SOGGA predicts that AlInGa6As2Sb6 (Cm, No. 8) has a density of states within about 0.4 eV of the Fermi energy of 0.067 states/eV per atom.
LDA gives a phosphorus-on-selenium substitution (site 1 of 7) in W3ReSe7Te (Pm, No. 6) (14.3% P-doped) (remark: doubtful: the average over energy may be far from the value at the Fermi level itself, and can even change the other way) a density of states within about 0.4 eV of the Fermi energy of 0.088 states/eV per atom.